According to ωB97X-D3(BJ), the gas-phase oxidative addition MoCp(CO)(NO) + HCl → MoHCpCl(CO)(NO) has an internuclear distance of the reacting Cl–H bond in the second reactant of 1.28 Å, a Mayer's bond order for the reacting chlorine-hydrogen bond in the second-listed reactant of 0.99 and a Hirshfeld (stockholder) charge of chlorine in the second reactant of -0.13 e.

According to ωB97X-D3(BJ), the vapor-phase oxidative addition (OA) step IrH(CO)3 + HCl → IrH2Cl(CO)3 has an internuclear distance R(Cl-H) of the ruptured bond in the reaction product of 2.91 Å, a Cl–H Mayer bond order in the product (broken bond) of 0.00, a d(Ir–Cl) of the new bond in the product of 2.43 Å, a MBO(Ir–Cl) for the new bond in the product of 0.61, a d(Ir–H) of the new bond in the product of 1.61 Å and a MBO(Ir–H) for the new bond in the product of 0.78.